Simulation summary

Cs2Ge2Cl3I3 (P-4m2) | MACE-MPA-0 (machine-learned potential) | formation energy from the elements: -1.17 eV atom⁻¹
tungsten trisulfide (P4/mbm) | r2SCAN meta-GGA (remark: doubtful: it includes the strain energy of another functional's geometry) | formation energy from the elements: -0.30 eV atom⁻¹